Calculated properties

Task: estimate the HSE result for LaAu6 (C2/c).
Answer: average DOS within approximately ±0.4 eV of the Fermi level 0.326 states/eV per atom

Task: estimate the r²SCAN result for Ta incorporated on the Rh sublattice in CsCl-type RhIn (Pm-3m) (12.5% Ta doping).
Answer: average DOS within approximately ±0.4 eV of the Fermi level 0.595 states/eV per atom

Q: What does GFN1-xTB (tight binding) give for NbW3S6Se2 (Imm2)?
A: The average DOS within approximately ±0.4 eV of the Fermi level is 0.434 states/eV per atom.

Q: What does SOGGA give for Zn substituting for Ir in MoIr3 (P63/mmc) (1 in 18)?
A: The average DOS within approximately ±0.4 eV of the Fermi level is 0.652 states/eV per atom.

Task: estimate the DFT-LDA result for Hf2Zr2Al3 (Cmmm).
Answer: average DOS within approximately ±0.4 eV of the Fermi level 0.583 states/eV per atom

Q: What does r²SCAN+rVV10 give for In incorporated on the Mg sublattice in SrMg2PtGe (I4mm) (sublattice concentration 1/10)?
A: The average DOS within approximately ±0.4 eV of the Fermi level is 0.390 states/eV per atom.

Task: estimate the r²SCAN+rVV10 result for Mg2Ni3B (R-3m).
Answer: average DOS within approximately ±0.4 eV of the Fermi level 0.442 states/eV per atom

Task: estimate the HSE result for MgCd8 (I4/mmm).
Answer: average DOS within approximately ±0.4 eV of the Fermi level 0.327 states/eV per atom

Task: estimate the revTPSS result for O incorporated on the N sublattice in Sr2RhPtN (P4/mmm) (25% O doping).
Answer: average DOS within approximately ±0.4 eV of the Fermi level 0.357 states/eV per atom

Task: estimate the vdW-DF2 result for Y3PdAl5 (P31m).
Answer: average DOS within approximately ±0.4 eV of the Fermi level 0.360 states/eV per atom

Task: estimate the r²SCAN+SOC result for CaC2-type YC2.
Answer: average DOS within approximately ±0.4 eV of the Fermi level 0.246 states/eV per atom

Task: estimate the r²SCAN-L result for the neutral Rh vacancy in SrRh4P3 (P4/mmm) (32-atom supercell).
Answer: average DOS within approximately ±0.4 eV of the Fermi level 0.438 states/eV per atom

Q: What does HSE give for a neutral Cu vacancy (next to 3 Ga and 6 La) in LaCuGa (P31m) (27-atom cell)?
A: The average DOS within approximately ±0.4 eV of the Fermi level is 0.492 states/eV per atom.

Q: What does r²SCAN give for Pb incorporated on the Ta sublattice in hexagonal Ta2N (P-31m) (sublattice concentration 1/18)?
A: The average DOS within approximately ±0.4 eV of the Fermi level is 0.356 states/eV per atom.

Task: estimate the OFR2 result for neutral antisite Nb on the W sublattice in Nb6WAl (Pm-3) (32-atom supercell).
Answer: average DOS within approximately ±0.4 eV of the Fermi level 0.873 states/eV per atom

Task: estimate the vdW-DF2 result for TaAs (Pnma).
Answer: average DOS within approximately ±0.4 eV of the Fermi level 0.394 states/eV per atom